Computed values

Crystal  Space group  Functional  Result
Mn4Y3LaSi4  P4mm  r²SCAN  worst-axis ρ_0λ 360 ×10⁻¹⁶ Ω m²
AlAuAg2Y4  R-3m  r²SCAN  unscreened Drude plasma frequency ħω_p 3.58 eV; minimum unscreened plasma energy over polarizations 3.48 eV; lowest plasmon energy 11.81 eV; plasmonic quality factor −ε_1/ε_2 at 633 nm 0.06; solar absorptivity of the opaque material 45 %; daylight transmission at 10 nm thickness 37 %
ZnIr2Zr3  Pmma  r²SCAN  CIELAB lightness L* 80; CIELAB a* (+ red, − green) -1; b* value 6; CIELAB chroma 6
Tc2FeSr3O9  P-3m1  HSE06  largest unsigned sphere-projected magnetic moment among iron sites 3.99 μB; largest unsigned sphere-projected magnetic moment among technetium sites 1.28 μB